First-principles data

Crystal; System; Theory; Remark; Result
oxygen-deficient antipolar Pbca ZrO2 with cation fractions of 6.25% La and 3.12% Ge compensated by vacancies at 1.56% of the oxygen positions; σ = 0, single SQS configuration, Zr29La2GeO63; DFT (LDA); not checked against measurements; relative energy with respect to the ferroelectric Pca2_1 phase -9.7 meV per formula unit
amorphous SiO2 with 4.1 Si-CH3 per nm²; "F atom (in a molecule with no bond to the surface; bonded to C; one of 3 alike) of intact adsorbed CF3COOH, coverage 0.69 per nm²"; r²SCAN on r²SCAN+rVV10 geometries; one small patch, and a learned potential made the glass; "atoms-in-molecules (AIM) charge on F in the ground state -0.67 e; final-state partial charge on F from Bader analysis, including the charge of the core hole 0.07 e; increase in the adsorbate's Bader electron population with the core hole (an overestimate of the charge transfer) 0.06"